DFT (PBEsol) gives Ca₄AsP₁₁ (space group P1) (ε_biax = +2% in the (100) plane, all other strains zero) (remark: doubtful) an orientationally averaged electronic relative permittivity εr,∞ of 11.74 and a direction-averaged n(0) of 3.427.